| crystal | case | functional | remark | log10(k_rev/s⁻¹) with zero-point energy correction at 125 °C | log10(k_rev/s⁻¹) with zero-point energy correction at 400 °C |
|---|---|---|---|---|---|
| As dangling-bond defect (Ga2In back-bonded) in the near-interface region of the Al2O3/In0.5Ga0.5As(110) stack | 1.0 Å into the In0.5Ga0.5As from interface 1, the upper (110) face of In0.5Ga0.5As against Al2O3, total charge 0, reaction: among the atoms of As• + HF, a step that breaks As-H and forms As-H | HISS + transition-state theory with a kT/h prefactor | one path at one site in one model; a more direct path may be much lower; not checked against measurements | -17.3 | -4.7 |
| O vacancy near the Ge(001)/GeO2 boundary (model no. 2) | 1.5 Å into the Ge from interface 1, total charge +1, reaction: Ge-H-Ge → Ge-Ge + H on a nearby anion | HISS + transition-state theory with a kT/h prefactor | one path at one site in one model; the products have a lower arrangement; not checked against measurements | -7.0 | 1.4 |
| Si DB backed by three O atoms near the Si(110)/SiO2 interface | 4.3 Å into the amorphous SiO2 from interface 2, total charge 0, reaction: Si• + NH3 → Si-NH2 + H | RPBE + transition-state theory with a kT/h prefactor | one path at one site in one model; the bonds that change differ from those named; not checked against measurements | 10.7 | 11.8 |
| O dangling bond (backed by three Hf) near the interface of amorphous HfO2 on monolayer WS2 | 1.8 Å into the amorphous HfO2 from interface 1, total charge 0, reaction: O-H + H′2 → O-H′ + HH′ | HSE06+D3(BJ) + transition-state theory with a kT/h prefactor | one path at one site in one model; an end point may not be fully relaxed; more than one step, with one saddle converged; not checked against measurements | 0.0 | 5.5 |
| Ge dangling bond (back-bonds to two Ge and one Si) near the interface of SiO2 on strain-relaxed Si0.25Ge0.75(001) | 0.5 Å into the Si0.25Ge0.75 from interface 2, total charge 0, reaction: Ge• + HCl → Ge-Cl + H | HISS + transition-state theory with a kT/h prefactor | one path at one site in one model; the released atom ends up bonded, not free; an end point may not be fully relaxed; more than one step, with one saddle converged; not checked against measurements | -2.6 | 4.0 |